Computed values

Ti5Pd [#65], W_Ti (site 3 of 3), 10% W by TPSS -> density of states within about 0.4 eV of the Fermi level 1.225 states/eV per atom
CuInSn2 [#123] by vdW-DF3-opt1 (remark: doubtful) -> mean Fermi velocity 8.913 10⁵ m/s
rubidium potassium thallium iodide (Rb2KTlI4) [P2/m, no. 10], neutral K-on-Rb antisite (site 1 of 2), relative to the pure elements, supercell of 32 atoms by SOGGA (remark: doubtful: it includes the strain energy of another functional's geometry) -> formation energy 0.10 eV
IrGeSe [P-1], neutral Se vacancy, 36-atom cell, from the pure elements by GGA-PBEsol -> formation energy 3.68 eV
CaRh2Si2 (100) [#139], 6.1 Å film by SCAN+rVV10 -> work function 4.34 eV
Mg5Sc4 [I4/mmm] by r2SCAN+SOC -> formation energy -0.04 eV per atom
BaFe2Ga5 [#12] by GGA-PBEsol -> volume 18.2 Å³ per atom
La2NBi, slab model of the (100) surface, about 7 Å thick, with In for the outermost La by HSE06 -> calculated band gap 0.00 eV
Ni2B [I4/mcm], Rh substituting for Ni, 1 in 16 by r2SCAN+rVV10 -> substitution energy 0.34 eV
ScBiS2 [#15] by PET-OMAD-S (machine-learned potential) -> shear modulus (Hill average) 20.00 GPa, Young's modulus (Hill average) 54.27 GPa, Poisson's ratio (Hill average) 0.356, longitudinal speed of sound in a polycrystal 4.024 km/s, transverse speed of sound in a polycrystal 1.900 km/s, elastic Debye temperature 221.2 K
ordered Cs0.5Na2.5Bi [#156] by GGA-PBEsol -> elastic constant C44 4.62 GPa, Poisson's ratio (Hill average) 0.263, longitudinal speed of sound in a polycrystal 2.409 km/s, transverse speed of sound in a polycrystal 1.366 km/s, elastic Debye temperature 136.6 K
Ta6VFe (100) [#139], 8.9 Å film by HSE06 (remark: doubtful: it includes the strain energy of another functional's geometry) -> surface energy 2.73 J/m²
BaPt2Cd4 [#136], Mg_Cd, 1 in 16 by r²SCAN -> density of states within about 0.4 eV of the Fermi level 0.334 states/eV per atom
Ni3Al2AgCu9 [#8] by PET-OMat-S (machine-learned potential) -> transverse speed of sound in a polycrystal 2.386 km/s, elastic Debye temperature 345.5 K
Fe2Sb3 (10-11) [#167], 7.8 Å film by HSE06 -> density of states within about 0.2 eV of the Fermi level 0.201 states/eV per atom, spin polarisation near the Fermi level 59.33 %, largest spin moment on one atom 3.019 μB
SnGe5 (010) [#11], 6.2 Å film, hydrogen-capped by vdW-DF2 -> ionization potential 4.96 eV